Simulation summary

## trigonal ordered Si0.5Sn0.5 [P3m1], neutral silicon antisite on the tin site (next to 4 Sn), Si-rich limit, 24-atom supercell
LDA results
defect formation energy: 0.30 eV

## hexagonal WSeTe [P6_3mc], 2D slab, thickness 1 layer
PBE+D3(BJ) results
remark: doubtful
ionization energy: 5.25 eV